DFT results

With scalar-relativistic LDA, we obtain for an isolated neutral Se–Mo atom pair (lowest electronic state found, spin-unrestricted) (remark: unlike r2SCAN's) a 2M_S at R = 0.3 Å of 2, a 2M_S at R = 1.4 Å of 2, a 2M_S at R = 1.5 Å of 2, a 2M_S at R = 1.6 Å of 2 and a 2M_S at R = 1.8 Å of 2. Calculations on an ordered monolayer of the phosphonic acid C12H11O3P (R-PO(OH)2 → RPO3H* + H*, R = biphenyl-4-yl, H* on a surface anion) on bare anatase TiO2(101) (3.45 molecules per nm², 2 per cell) with r2SCAN+rVV10 on rev-vdW-DF2 geometries (remark: this kind of calculation missed its lab check; such changes were mostly too negative) yield a work function change upon coating (vacuum level shift, no band bending) of -1.60 eV.